DFT results

tetragonal Au2PbSb in P4/mmm, No. 123
functional: GGA-PBEsol
density of states within about 0.2 eV of the Fermi level: 0.441 states/eV per atom
mean Fermi velocity: 11.17 10⁵ m/s

tetragonal Y2PdAu3Ga4 in P-4m2, No. 115
functional: v2-sregTM
density of states within about 0.2 eV of the Fermi level: 0.475 states/eV per atom

rhombohedral Zr4NbN5 in R-3m, No. 166
functional: GGA-PBEsol
density of states within about 0.2 eV of the Fermi level: 0.323 states/eV per atom

tetragonal Sr2Pd3ZnGa4 in P-4m2, No. 115, cell parameters taken from Sr2Au3ZnGa4
functional: GGA-PBEsol
density of states within about 0.2 eV of the Fermi level: 0.549 states/eV per atom
shear modulus (Hill average): 17.78 GPa
Young's modulus (Hill average): 48.75 GPa
elastic constant C11: 97.21 GPa
elastic constant C12: 32.05 GPa
elastic constant C13: 56.00 GPa

monoclinic V2FeCo3 in C2, No. 5
functional: r²SCAN
remark: doubtful
density of states within about 0.2 eV of the Fermi level: 0.946 states/eV per atom
spin polarisation near the Fermi level: -28.89 %
largest spin moment on one atom: 2.429 μB

orthorhombic Y4CoCuS2 in Amm2, No. 38, biaxial ε∥ = +3%, (001) plane
functional: TM
density of states within about 0.2 eV of the Fermi level: 0.657 states/eV per atom

cubic WCu3 in Fm-3m, No. 225, biaxial ε∥ = -3.6%, (001) plane
functional: WC
remark: doubtful: the average over energy may be far from the value at the Fermi level itself, and can even change the other way
density of states within about 0.2 eV of the Fermi level: 0.585 states/eV per atom

tetragonal La2Ni4CuSi3 in P-4m2, No. 115
functional: DFT-LDA
density of states within about 0.2 eV of the Fermi level: 0.714 states/eV per atom

Ti5Mg3 in Cmmm
functional: rMS-RPBEl
density of states within about 0.2 eV of the Fermi level: 1.469 states/eV per atom

monoclinic NiFe2Se4 in C2/m, No. 12, biaxial ε∥ = -0.75%, (001) plane
functional: GGA-PBEsol
density of states within about 0.2 eV of the Fermi level: 0.769 states/eV per atom
spin polarisation near the Fermi level: 5.19 %
largest spin moment on one atom: 0.702 μB
energy relative to the unstrained cell: 1.048 meV/atom
mean in-plane stress, positive in tension: -1.478 GPa

orthorhombic HfWTi2Si4 in Pmm2, No. 25, at a pressure of 3 GPa
functional: GGA-PBEsol
density of states within about 0.2 eV of the Fermi level: 0.459 states/eV per atom

trigonal InB2NSb2 in P3m1, No. 156, cell parameters taken from GaB2NSb2
functional: rMS-RPBEl
density of states within about 0.2 eV of the Fermi level: 0.071 states/eV per atom